Calculated properties

[r2SCAN] Ca₃Ni₂Zn₉ in Immm: interband contribution to ε2 at 3 eV = 9.4, interband contribution to ε2 at 5 eV = 4.3
[r2SCAN] Ca3La2Ru2 in C2/m: interband contribution to ε2 at 3 eV = 11, interband contribution to ε2 at 5 eV = 4.6
[r2SCAN] Sc₃Rh₂In₄ in P6̄: interband contribution to ε2 at 0.5 eV = 63, interband contribution to ε2 at 0.75 eV = 25, interband contribution to ε2 at 1 eV = 22, interband contribution to ε2 at 1.25 eV = 25, interband contribution to ε2 at 1.5 eV = 23, interband contribution to ε2 at 2 eV = 20
[r2SCAN] Y₃MgRhPt₂Zn₂ in Amm2: interband contribution to ε2 at 0.5 eV = 103, interband contribution to ε2 at 0.75 eV = 58, interband contribution to ε2 at 1 eV = 35, interband contribution to ε2 at 1.25 eV = 31, interband contribution to ε2 at 1.5 eV = 21, interband contribution to ε2 at 2 eV = 12
[r2SCAN] Nb₆Mo₅Pt in Immm: interband contribution to ε2 at 0.5 eV = 136, interband contribution to ε2 at 0.75 eV = 74, interband contribution to ε2 at 1 eV = 52, interband contribution to ε2 at 1.25 eV = 49, interband contribution to ε2 at 1.5 eV = 50, interband contribution to ε2 at 2 eV = 31
[r2SCAN] Sc8Te in P-62m: interband contribution to ε2 at 3 eV = 8.5, interband contribution to ε2 at 5 eV = 5.4
[r2SCAN] Y₄GaSiN in Cmcm: interband contribution to ε2 at 0.5 eV = 24, interband contribution to ε2 at 0.75 eV = 27, interband contribution to ε2 at 1 eV = 27, interband contribution to ε2 at 1.25 eV = 22, interband contribution to ε2 at 1.5 eV = 22, interband contribution to ε2 at 2 eV = 14
[r2SCAN] Pd₂BiSb in P6̄m2: interband contribution to ε2 at 3 eV = 8.8, interband contribution to ε2 at 5 eV = 5.4
[r2SCAN] YTh₂P₃ in Immm: interband contribution to ε2 at 3 eV = 7.4, interband contribution to ε2 at 5 eV = 9.3
[r2SCAN] Rh4IrIn5 in P4/mmm: interband contribution to ε2 at 3 eV = 11, interband contribution to ε2 at 5 eV = 8.6
[r2SCAN] Sc3NiGa3Sn2 in P-62m: interband contribution to ε2 at 3 eV = 24, interband contribution to ε2 at 5 eV = 8.9
[r2SCAN] HgIn₂F₂ in I4/mmm: interband contribution to ε2 at 3 eV = 14, interband contribution to ε2 at 5 eV = 3.5
[r2SCAN] Ti2VCo3 in P4/mmm: interband contribution to ε2 at 0.5 eV = 48, interband contribution to ε2 at 0.75 eV = 24, interband contribution to ε2 at 1 eV = 16, interband contribution to ε2 at 1.25 eV = 17, interband contribution to ε2 at 1.5 eV = 20, interband contribution to ε2 at 2 eV = 21
[r2SCAN] HoAuGe in P6₃mc: interband contribution to ε2 at 3 eV = 13, interband contribution to ε2 at 5 eV = 9.9
[r2SCAN] LaGe₃ in P6₃/mmc: interband contribution to ε2 at 0.5 eV = 34, interband contribution to ε2 at 0.75 eV = 26, interband contribution to ε2 at 1 eV = 25, interband contribution to ε2 at 1.25 eV = 28, interband contribution to ε2 at 1.5 eV = 28, interband contribution to ε2 at 2 eV = 26
[r²SCAN+rVV10] Y4AuTe3 in Cmmm: interband contribution to ε2 at 0.5 eV = 31, interband contribution to ε2 at 0.75 eV = 25, interband contribution to ε2 at 1 eV = 17, interband contribution to ε2 at 1.25 eV = 11, interband contribution to ε2 at 1.5 eV = 8.9, interband contribution to ε2 at 2 eV = 7.5
[r2SCAN] Ni₄In in I4/m: interband contribution to ε2 at 3 eV = 8.3, interband contribution to ε2 at 5 eV = 9.2
[r2SCAN] Mg₂Rh₃Al in Cmmm: interband contribution to ε2 at 3 eV = 9.8, interband contribution to ε2 at 5 eV = 5.4
[r2SCAN] Au₄Ga₃Sn in Pmm2: interband contribution to ε2 at 0.5 eV = 120, interband contribution to ε2 at 0.75 eV = 83, interband contribution to ε2 at 1 eV = 63, interband contribution to ε2 at 1.25 eV = 54, interband contribution to ε2 at 1.5 eV = 38, interband contribution to ε2 at 2 eV = 24
[r²SCAN+rVV10] Y₈GaTe₄S₃ in R3̄m: interband contribution to ε2 at 0.5 eV = 44, interband contribution to ε2 at 0.75 eV = 19, interband contribution to ε2 at 1 eV = 10, interband contribution to ε2 at 1.25 eV = 8.6, interband contribution to ε2 at 1.5 eV = 13, interband contribution to ε2 at 2 eV = 7.9
[r2SCAN] Ca₂ZnSi₃ in Fmmm: interband contribution to ε2 at 0.5 eV = 14, interband contribution to ε2 at 0.75 eV = 16, interband contribution to ε2 at 1 eV = 18, interband contribution to ε2 at 1.25 eV = 16, interband contribution to ε2 at 1.5 eV = 10, interband contribution to ε2 at 2 eV = 5.4
[r2SCAN] YPt₇Si₂ in I4/mmm: interband contribution to ε2 at 0.5 eV = 58, interband contribution to ε2 at 0.75 eV = 43, interband contribution to ε2 at 1 eV = 28, interband contribution to ε2 at 1.25 eV = 20, interband contribution to ε2 at 1.5 eV = 21, interband contribution to ε2 at 2 eV = 24
[r2SCAN] Rh₂TaSi in Cmcm: interband contribution to ε2 at 0.5 eV = 15, interband contribution to ε2 at 0.75 eV = 22, interband contribution to ε2 at 1 eV = 28, interband contribution to ε2 at 1.25 eV = 26, interband contribution to ε2 at 1.5 eV = 31, interband contribution to ε2 at 2 eV = 31
[r2SCAN] HfTiFeIr in F4̄3m: interband contribution to ε2 at 3 eV = 16, interband contribution to ε2 at 5 eV = 16